Computed values

Crystal  Symmetry  Functional  Result
cubic Cs2SrIrO6  Fm-3m, No. 225  DFT-r2SCAN  sizes of spin moments (with spin-orbit coupling, Ir) 0.25 μB; net spin moment (with spin-orbit coupling) 0.69 μB per formula unit
Sc3Zr3RhTe2  P-62m  DFT-r2SCAN  electrons per atom (filled shells, Sc 3d) 1.9; band centre from the Fermi level (filled shells, Sc 3d) -1.52 eV; electrons per atom (filled shells, Zr 4d) 3.2; band centre from the Fermi level (filled shells, Zr 4d) -1.74 eV; electrons per atom (filled shells, Rh 4d) 8.2; band centre from the Fermi level (filled shells, Rh 4d) -3.31 eV
Cs2Ag2PuSe4  C2/m  r²SCAN+rVV10  sizes of spin moments (with spin-orbit coupling, Pu) 4.10 μB
GaAlGe  F-43m  DFT-r2SCAN  absorption of a small sphere in water (400 to 700 nm) 6.2 μm²/μm³; absorption of a small sphere in water (700 to 1350 nm) 1.1 μm²/μm³
ZnVMoO4  C2/c  r²SCAN+U  volume 11.3 Å³ per atom
C7H5Br2O2Re  P21/m  r²SCAN+rVV10  electrons per atom (filled shells, O 2p) 4.4; band centre from the valence band top (filled shells, O 2p) -6.43 eV; electrons per atom (filled shells, Br 4p) 5.4; band centre from the valence band top (filled shells, Br 4p) -1.86 eV
KLiMg2Br6  C2/c  r²SCAN+rVV10  quadrupole coupling size (Li) 0.060 MHz; highest NQR line (Li) 0.030 MHz; field gradient Vzz (Mg) 0.59 ×10²¹ V/m²; field gradient's asymmetry (Mg) 0.97; quadrupole coupling size (Mg) 2.84 MHz; highest NQR line (Mg) 0.756 MHz
monoclinic NaCePu2Se4  P2/m, No. 10  r²SCAN+rVV10  states at Fermi level with spin-orbit coupling 0.55 per eV per atom
orthorhombic Pt3In2Sn  Cmcm, No. 63  DFT-r2SCAN  electrons per atom (filled shells, Pt 5d) 9.0; band centre from the Fermi level (filled shells, Pt 5d) -3.44 eV; electrons per atom (filled shells, In 5s) 1.2; band centre from the Fermi level (filled shells, In 5s) -5.69 eV; electrons per atom (filled shells, In 5p) 1.9; band centre from the Fermi level (filled shells, In 5p) -3.72 eV
triclinic C14H24CuN2O10S4  P-1, No. 2  r²SCAN+rVV10  quadrupole coupling size (Cu) 62.6 MHz; highest NQR line (Cu) 31.4 MHz
MgSc2F8  C2/m  DFT-r2SCAN  mean Bader basin volume (Mg) 4.5 Å³; mean Bader basin volume (Sc) 8.1 Å³; mean Bader basin volume (F) 13.6 Å³
orthorhombic Mn6GeSi  Amm2, No. 38  DFT-r2SCAN  shear modulus 69.7 GPa; Young's modulus 169 GPa; Poisson ratio 0.21; density 6.81 g/cm³; hydrostatic bulk modulus 97.3 GPa; universal anisotropy index 0.30
hexagonal K2GdF6  P-62m, No. 189  DFT-r2SCAN  field gradient Vzz (K) 2.40 ×10²¹ V/m²; field gradient's asymmetry (K) 0.38; quadrupole coupling size (K) 3.51 MHz; highest NQR line (K) 1.79 MHz; field gradient Vzz (Gd) -4.49 ×10²¹ V/m²; field gradient's asymmetry (Gd) 0.12
monoclinic C18H13FO2  P2_1, No. 4  r²SCAN+rVV10  energy above hull 197 meV/atom; cohesive energy 5.34 eV/atom; density 1.45 g/cm³
Ca2La2Rh3  R-3m  DFT-r2SCAN  states at the Fermi level per eV per atom of its element (Ca 3d) 0.32; states at the Fermi level per eV per atom of its element (La 5d) 0.47; states at the Fermi level per eV per atom of its element (La 4f) 0.042; states at the Fermi level per eV per atom of its element (Rh 4d) 0.22
orthorhombic Ba2Np2O7  Imma, No. 74  r²SCAN+U  nearest neighbours (Np–O) 2.02 Å; nearest neighbours (Ba–O) 2.57 Å
monoclinic Co2GeTa4Se12  C2/m, No. 12  r²SCAN+rVV10  states at Fermi level with spin-orbit coupling 0.12 per eV per atom
monoclinic Ti6C5O  C2/m, No. 12  DFT-r2SCAN  elastic constant (C11) 517 GPa; elastic constant (C12) 126 GPa; elastic constant (C13) 126 GPa; elastic constant (C22) 528 GPa; elastic constant (C23) 126 GPa; elastic constant (C33) 525 GPa
tetragonal MgNbMoO6  P4_2nm, No. 102  r²SCAN+U  effective density of valence states at 300 K 1.4e+20 per cm³; distance to the next valence band of its spin 0.28 eV; distance to the valence top of the other spin 0.82 eV
Y2MgGeO6  R-3  r²SCAN shifted to the HSE06 gap  onset of direct absorption at 1 per μm 6.84 eV; computed onset above band gap 0.08 eV; onset of direct absorption at 10 per μm 7.24 eV; direct absorption at 589 nm 0.00 per μm; efficiency of an ideal solar cell 0.5 μm thick by direct absorption 0.0 %
monoclinic C6H5N3O  P2_1/c, No. 14  DFT-HSE06  computed band gap 4.15 eV
triclinic C8H6N4OS  P-1, No. 2  r²SCAN+rVV10  electron effective mass 4.60 electron masses
monoclinic SrCeSiO5  C2/c, No. 15  DFT-HSE06  computed band gap 4.18 eV
orthorhombic CsCuBrCl  Cmcm, No. 63  r²SCAN+rVV10  field gradient Vzz (Cs) 4.75 ×10²¹ V/m²; field gradient's asymmetry (Cs) 0.01; quadrupole coupling size (Cs) 0.394 MHz; highest NQR line (Cs) 0.084 MHz; field gradient Vzz (Cu) -0.99 ×10²¹ V/m²; field gradient's asymmetry (Cu) 0.02